monoclinic C8H6AgN3 (P21/c) was studied in r2SCAN+rVV10, where its mean Bader charge on silver atoms equals 0.58 e, its mean Bader charge on carbon atoms equals 0.36 e, its mean Bader charge on nitrogen atoms equals -1.29 e and its mean Bader charge on hydrogen atoms equals 0.06 e.

orthorhombic CrTh3N6 (Cmc21) was studied in r2SCAN, where its number of electrons in occupied 2p states per N atom equals 3.9 and its occupied N 2p band centre relative to the VBM equals -2.13 eV.

Within r2SCAN, Cs3Cu2O4 (Cmcm) is found to have a dNN(Cu–O) of 1.85 Å and a dNN(Cs–O) of 2.91 Å.

tetragonal Mn2FePt (I-4m2) was studied in r2SCAN, where its rigidity modulus equals 79.2 GPa, its elastic modulus (E) equals 200 GPa, its ν equals 0.26, its ρ equals 10.9 g cm⁻³, its bulk modulus equals 139 GPa and its universal anisotropy index A^U equals 0.88.

Within r2SCAN, tetragonal TiCrAl6 (P4/mmm) is found to have an average atomic basin volume of titanium from Bader analysis of 12.2 Å3, an average atomic basin volume of chromium from Bader analysis of 14.9 Å3 and an average atomic basin volume of aluminum from Bader analysis of 15.8 Å3.

VPdAu2 (P21/m) was studied in r2SCAN, where its rigidity modulus equals 51.6 GPa, its elastic modulus (E) equals 139 GPa, its ν equals 0.35, its ρ equals 14.2 g cm⁻³, its bulk modulus equals 152 GPa and its universal anisotropy index A^U equals 0.93.

Within r2SCAN, monoclinic Ni4Pt5 (C2/m) is found to have a N(EF) including spin-orbit coupling of 1.13 per eV per atom and an E_coh (SOC) of 4.97 eV per atom.

Within r2SCAN+rVV10, monoclinic Sb2Se (P21/m) is found to have a reflectance (λ = 450 nm) of 57 %, a reflectance (λ = 550 nm) of 54 %, a reflectance (λ = 633 nm) of 51 % and a reflectance (λ = 650 nm) of 51 %.

Within r2SCAN, monoclinic ZnMnGa4S8 (C2) is found to have a mean Bader charge on zinc atoms of 0.97 e, a mean Bader charge on manganese atoms of 1.23 e, a mean Bader charge on gallium atoms of 1.32 e and a mean Bader charge on sulfur atoms of -0.94 e.

Within r2SCAN, the 121Sb nuclear gamma resonance (NGR) spectrum of triclinic Li2La3CmSb2O12 (P1) is found to have a mean IS (vs. InSb) of 8.07 mm/s.

Within r2SCAN+rVV10, RbV5Te8 (C2/m) is found to have a mean Bader charge on rubidium atoms of 0.80 e, a mean Bader charge on vanadium atoms of 1.15 e and a mean Bader charge on tellurium atoms of -0.82 e.

Within r2SCAN+rVV10 shifted to the HSE06 gap, triclinic C12H11NO3 (P-1) is found to have a photon energy at which the direct absorption coefficient reaches 1 μm⁻¹ of 4.39 eV, a calculated absorption onset relative to the band gap of 0.16 eV, a photon energy at which the direct absorption coefficient reaches 10 μm⁻¹ of 4.90 eV, an absorption coefficient at 589 nm from direct transitions of 0.00 per μm and an ideal solar cell efficiency for a 0.5 μm thick absorber with direct absorption only of 0.0 %.